We ran rev-vdW-DF2//r2SCAN+rVV10 on the etch step *Zn + *SH + HCl(g) → *Zn-Cl + H2S(g) (HCl turning SH into H2S) on zinc-blende ZnS(110), with one H2S for each top Zn, a third of them split into SH and H (1.22 nm² cell) (remark: not checked against measurements; the product is barely a minimum; the reference surface relaxed to a lower form) and found that its reaction energy (from the separated reactants to the adsorbed products, before desorption) is 0.06 eV.
We ran binary-encounter-Bethe (BEB) theory on G0W0 levels//ωB97X-D3(BJ) on gaseous SnF2(NH2) (name: amidodifluorotin) (remark: not checked against measurements) and found that its total electron-impact ionization cross section at 10 eV is 0.0105 Å², its total electron-impact ionization cross section at 12 eV is 0.188 Å², its total electron-impact ionization cross section at 15 eV is 0.746 Å², its total electron-impact ionization cross section at 20 eV is 2.46 Å², its total electron-impact ionization cross section at 30 eV is 5.11 Å² and its total electron-impact ionization cross section at 50 eV is 7.58 Å².
We ran RPBE at r2SCAN's lattice on Ga on Al's site next to interstitial H in theta-Al2O3 [C2/m] (charge -1, C1 symmetry, local vibrational mode: the highest of 3, an asymmetric Al-H-Al stretch) and found that its harmonic wavenumber is 2041 cm-1.
When the band of the Si-H stretch of SiH bonded to Ge and two Si (one mode per cell) at the reacting site before the step Br* + H* → HBr(g) (at two bonded surface atoms (Ge-Br and Ge-H)) on otherwise H-covered Si(110) (1.3 nm² cell) is calculated with r2SCAN+rVV10 (remark: not checked against measurements), the infrared intensity (per cell, field normal to the surface) is 5.8 km/mol.
We ran rev-vdW-DF2 on Mg in place of one Mo atom 4.6 Å below the Si-terminated hexagonal MoSi2(10-11) surface and found that its height of Mg above the clean surface's top atoms is -4.50 Å, its displacement of Mg from the lattice site is 0.06 Å, its distance from Mg to the nearest Si is 2.60 Å, its distance from Mg to the nearest Mo is 3.12 Å, its Bader charge of Mg is 1.54 e and its largest displacement of a host atom is 0.14 Å.
When a-In-Ga-O (In:Ga = 3:1) containing an H_i defect (structure 8, 180 atoms per cell) is calculated with HISS + transition-state theory with r2SCAN prefactors (remark: a learned potential made the glass; the activation energy is too high, to judge by measurements), the log10 of the diffusivity's Arrhenius prefactor in cm²/s (charge +1, 100 to 400 °C) is -1.6.
We ran DFT-HSE06 on an Au_Ga center in zinc-blende GaAs [F-43m, No. 216] (most stable configuration of each charge state) (remark: the spin is unsure) and found that its transition level above valence band (0/-1) is 0.38 eV, its pressure coefficient of the transition level's height above the valence band (0/-1) is 0 meV/GPa and its pressure coefficient of the transition level's depth below the conduction band (0/-1) is 117 meV/GPa. In experiments on GaAs (F-43m), the defect level above the valence band is 0.397 eV (for Au, acceptor, substitutional, DLTS).
When a W_Hf center in monoclinic HfO2 (in the q = +2 charge state) is calculated with HSE06 (partly with r2SCAN force constants) + T-matrix (remark: not checked against measurements; the defect's scattering is probably a little low; a charged defect's resonance can depend on the cell's size; the change in the bonds probably reaches beyond the atoms calculated; the host's anharmonic force constants fit less well than usual), the lowest resonant phonon-scattering frequency (sharp or broad, from the scattering phase shifts) is 8.0 THz.
We ran HSE06 ΔSCF on an O atom (bonded to 2 Si at 1.60 to 1.65 Å with an angle of 154°; 2.5 Å from the defect's centre; at the Si/SiO2 interface at the channel's upper face) at interstitial H (charge +1; 0.9 Å into the Si from the Si/SiO2 interface at the channel's upper face) in a stack of HfO2-on-SiO2 dielectric stack on the (001) surface of silicon (remark: atoms' shifts narrowly missed their lab check; one small model of the interface) and found that its core-level O 1s binding-energy shift (relative to the same atom without the defect) is 0.93 eV.
We ran LAK on r2SCAN geometries on a Zn atom (bonded to 3 O and 1 H; to 4 O without the defect; 1.67 Å from the defect) at an O vacancy holding two H (charge 0; as two H on metals; the missing O was bonded to 2 Ga and 1 Zn; nearest metals Ga at 1.7 Å, Ga at 2.9 Å, Ga at 3.1 Å, Zn at 3.6 Å and Ga at 3.7 Å) in amorphous Ga-Zn oxide (Ga:Zn = 1:1) (remark: such values missed their lab check; a learned potential made the glass; includes a lasting rearrangement of the glass) and found that its quadrupole coupling C_Q of ⁶⁷Zn is 11.8 MHz.
When a Zn atom (bonded to 4 O at 1.91 to 2.12 Å) in amorphous oxide of Ga and Zn in the atomic ratio 1:5 (pristine structure from quench run 4) is calculated with DFT-r2SCAN (remark: such values missed their lab check; a learned potential made the glass), the quadrupole coupling C_Q of ⁶⁷Zn is 23.2 MHz and the field-gradient asymmetry η is 0.77.
We ran r2SCAN on HSE06 geometries on an Y_Zr center in baddeleyite (ZrO2) (charge 0, spin 1/2, about C1 symmetry, nucleus: O with 3 Zr at 2.06 to 2.18 Å, 2.68 Å from the atom with the most spin) (remark: a lower, rearranged state exists) and found that its net spin on the atom (in its Voronoi cell) is 0.084 electrons.
We ran DFT-PBEsol on wurtzite GaN with Be on 8.33% of the cation sites and Hf on 8.33% of the cation sites (stress-free, one quasi-random Ga40Be4Hf4N48 cell) (remark: not checked against measurements) and found that its longitudinal sound speed along c at open circuit is 7.27 km/s.
We ran RPBE//rev-vdW-DF2 on Si2H6* dissociation into SiH3SiH2* and H* on Si-terminated CoSi2(111) with 9.9 preadsorbed Cl atoms per nm² (cell cross-section 1.12 nm^2) (remark: the layer has a lower arrangement that the search missed; the surface itself rearranges; the layer rearranges into a higher form than its reference, and a lower one may exist; may include a further rebuilding of the surface; a lower path may have been missed) and found that its energy of the transition state relative to the gas-phase reactant is 2.87 eV.
When an O atom (of a hydroxyl; neighbours Zn at 2.03 Å (which has 3 O), Zn at 2.10 Å (3 O), Zn at 2.10 Å (4 O); H at 1.010 Å; 1.01 Å from the defect) at interstitial H (charge -1; as a hydroxyl; nearest metals Zn at 2.5 Å, Ga at 2.7 Å, Zn at 2.7 Å, In at 2.9 Å and In at 2.9 Å) in amorphous In-Ga-Zn-O (In:Ga:Zn = 2:1:3) is calculated with DFT-r2SCAN (remark: not checked against measurements; a learned potential made the glass; it may ionize in a larger cell; metals trap two of the electrons, and in HSE06 such forms are almost never as stable as charge +1; includes a lasting rearrangement of the glass; without the cell's charged background, about 0.2 eV higher per unit of positive charge; with the core hole its sign may differ), the initial-state O 1s binding-energy shift (relative to its element's mean in the defect-free film) is 0.42 eV and the initial-state O 1s binding-energy shift (relative to the same atom without the defect) is 0.48 eV.
When gaseous WMe (name: methyltungsten) is calculated with binary-encounter-Bethe (BEB) theory on Hartree-Fock orbitals with an ωB97M-V threshold (remark: not checked against measurements), the total electron-impact ionization cross section at 8 eV is 0.131 Å², the total electron-impact ionization cross section at 10 eV is 0.982 Å² and the total electron-impact ionization cross section at 12 eV is 2.11 Å².
When Nb(CH3)3Cl2 on Si-terminated NbSi2(10-12) with a preadsorbed N(CH3)2 density of 3.3 × 10¹⁴ cm⁻² (cell cross-section 1.53 nm^2) is calculated with rev-vdW-DF2 (remark: this method missed its lab check on clean surfaces; the layer rearranges into a higher form than its reference, and a lower one may exist; the search may have missed a lower arrangement of the layer), the adsorption energy (negative if bound) is -0.86 eV and the change in adsorption energy from the clean surface (positive if weaker) is 0.85 eV.
We ran DD-RSH-CAM on a Pd_Mg center in cubic ordered Mg0.25Zn0.75Se [P-43m, No. 215] (atomically ordered alloy) and found that its highest stable charge is 1 e and its lowest stable charge is -1 e.
We ran DD-r2SCAN on an In_As center in CuAu-I ordered In0.5Ga0.5As [P-4m2, No. 115] (ordered alloy, lowest-energy configuration for each charge state) (remark: the spin is unsure; one charge would lose its carrier to a band; not checked against measurements) and found that its transition level above valence band (+2/+1) is -0.01 eV, its pressure coefficient of the transition level's height above the valence band (+2/+1) is -29 meV/GPa and its pressure coefficient of the transition level's depth below the conduction band (+2/+1) is 129 meV/GPa.
We ran r2SCAN+rVV10//rev-vdW-DF2 on SiH2Br adsorbed on the Si-terminated HfSi(210) surface (b < c < a) (remark: the same calculation in rev-vdW-DF2 missed its lab check) and found that its formation energy (against SiH4(g), HBr(g) and H2(g)) is -2.26 eV.
When the reaction Co(iPr-amd)2* → Co(CH3CH(CH2)NC(CH3)NCH(CH3)CH3)(iPr-amd)* + H* on Co/Si-terminated CoSi(100) precovered with 2.6 CH3 per nm² (1.56 nm² cell, iPr-amd: N,N'-diisopropylacetamidinate) is calculated with optB88-vdW//rev-vdW-DF2 (remark: the same calculation in rev-vdW-DF2 missed its lab check on clean surfaces' barriers), the energy of the transition state relative to the gas-phase reactant is -2.30 eV.
When a Mo_Ti center in tetragonal SrTiO3 (charge +1, spin 1/2, about C1 symmetry, nucleus: O with 1 Ti at 1.93 Å, 1 Mo at 2.00 Å and 2 Sr at 2.70 to 2.76 Å, 2.0 Å from the atom with the most spin) is calculated with DD-PBE0 on HSE06 geometries (remark: some of the distortion may be the host's own), the isotropic ¹⁷O hyperfine coupling a is 1.21 MHz, the axial ¹⁷O hyperfine coupling b (A∥ = a + 2b) is -5.50 MHz, the quadrupole coupling eQVzz/h of ¹⁷O is -1.78 MHz and the net spin on the atom (in its Voronoi cell) is 0.043 electrons.
When InN (P63mc) with Te on 6.25% of the N sites (2.0×10²¹ cm⁻³) (periodic array of neutral dopants, at the undoped r2SCAN lattice, no spin-orbit coupling) is calculated with DFT-r2SCAN (remark: the same calculation in HSE06 missed its lab check), the Fermi level above the valence band edge is 1.811 eV, the rise of the absorption edge is 2.010 eV, the optical effective mass of the electrons is 0.590 m_e and the unscreened plasma energy is 2.16 eV.
We ran r2SCAN on r2SCAN+rVV10 geometries on a Mo atom (bonded to 12 C, and to Si of the surface) of intact adsorbed Mo(C6H6)2 on surface of dried amorphous SiO2, with exposed Si atoms under strain and 1.4 free OH per square nanometre (surface coverage 0.69 nm⁻²) (remark: one small patch, and a learned potential made the glass; the surface is metastable, as it has a lower form) and found that its Bader charge of Mo (ground state) is 1.04 e, its Bader charge of Mo (with the core hole, counting its charge) is 0.78 e and its adsorbate's gain of Bader electrons with the core hole (which overstates the charge transfer) is 0.30.